{"formula": "Cd3Se2Te", "sg": "Fdd2", "case": "neutral missing Cd atom (VCd) (site 2 of 3), 24-atom cell", "xc": "r2SCAN meta-GGA", "mean outward shift of the defect site's first shell of neighbours [Å]": -0.418, "largest shift of a host atom [Å]": 1.004}